Simulation summary

1. Ta2Nb3N5 [P-6m2, no. 187], -0.75% biaxial strain in the (0001) plane: PW91 (remark: doubtful) near-Fermi-level density of states (DOS, window half-width ≈ 0.2 eV) 0.074 states/eV per atom